Simulation summary

We ran MACE-MPA-0 (machine-learned potential) on Sn2Cu3CdO8 (space group Imm2, no. 44) and found that its Hill shear modulus is 32.56 GPa and its Hill Young's modulus EH is 88.52 GPa.